Simulation summary

r²SCAN+rVV10 predicts that polar orthorhombic (Pca21) HfO₂ with Nd on 6.25% of the cation sites and compensating vacancies on 1.56% of the O sites ((001) film at -2% biaxial strain, one quasi-random Hf30Nd2O63 cell, uniform polarization reversal with the polar and spacer layers swapping roles) (remark: 4f levels left out) has a volume per cation site (TS) of 32.76 Å^3 and a calculated bandgap (at the transition state) of 4.15 eV.
r²SCAN+rVV10 gives wurtzite AlN:C,O (2.08% C and 2.08% O on an anion-site basis) (stress-free, Al48CN46O cell, uniform polarization reversal through the layered hexagonal structure) a volume per cation site (TS) of 19.64 Å^3, an axial ratio c/a at the transition state of 1.303 and a calculated bandgap (at the transition state) of 3.84 eV.